With r2SCAN+rVV10 on rescaled rev-vdW-DF2 geometries, we obtain for atomic fluorine incorporated interstitially just below the Si-terminated (021) facet of ZrSi<sub>2</sub> (axes c < a < b, the most weakly bound atom of an adsorbed layer of 4.9 F atoms/nm² (3 per cell), with the others left on the surface, most stable site 2.58 to 5.16 Å deep) (remark: the same calculation in rev-vdW-DF2 missed its lab check on pure metals) an E<sub>rel</sub> with respect to F_ads of 2.68 eV.